First-principles data

Calculations on the (01-1) facet of Bi16O40S7Se (P1) with r2SCAN yield a surface energy of 0.46 J/m².